First-principles data

FeLa₂LiO₆ (R-3), biaxial ε_∥ = -1%, (11-20) plane by HSE06 (remark: not the ground state) → c 12.92 Å, crystallographic density D_x 6.565 g cm⁻³, avg. NN distance r_NN 1.967 Å, smallest first-neighbour distance of lithium 2.010 Å, largest Li–ligand distance in the first coordination shell 2.030 Å, strain component in the direction normal to (11-20) 0.761 %
CdRhSr₂N (P4/mmm), uniaxially strained by +2% along [001] by r2SCAN → DOS near E_F (about ±0.2 eV) 0.385 states/eV per atom, E_strain 5.972 meV per atom, uniaxial stress (tension positive) 4.182 GPa
ReNb (Cmmm) by PBEsol → formation energy from the elements -0.16 eV per atom
FeRuBi₂O₆ (P4/mmm) by HSE12s → theoretical bandgap 0.00 eV
Mo, ε_biax = -2.25% in the (111) plane, all other strains zero by PET-MAD-S 1.6 (machine-learned potential) → E_strain 20.80 meV per atom, mean biaxial stress (tension positive) -9.536 GPa
V₂NbTaPbO₁₁ (R3m), biaxial ε_∥ = -2%, (0001) plane by PBEsol → cell volume per atom 14.8 Å³/atom
Al₄CoRh₂Ag (R-3m) by MACE-MPA-0 (machine-learned potential) → frequency of the lowest Γ-point optical mode (negative values denote imaginary frequencies) 103.4 cm-1
C10H8Cl2F2N2Pt (P-1) by rVV10 → frequency of the lowest Γ-point optical mode (negative values denote imaginary frequencies) 57.00 cm-1
GaLa₂O₂ (I4/mmm) by LDA → formation energy from the elements -2.53 eV per atom
AgMnZnAsTe4 (I-4) by PET-OMat-S (machine-learned potential) → polycrystalline shear modulus in the Voigt-Reuss-Hill approximation 6.67 GPa, VRH Young's modulus 18.92 GPa, C11 50.62 GPa, C12 33.14 GPa, C13 32.60 GPa, C33 48.75 GPa
C₅Br₈F₄N₂O (C2/c) by r2SCAN+rVV10 → d_avg (Br site to first-shell neighbours) 1.963 Å
ordered Cd₀.₃₇₅Hg₀.₁₂₅Zn₀.₅Se (R3m) by r2SCAN → cell volume per atom 25.8 Å³/atom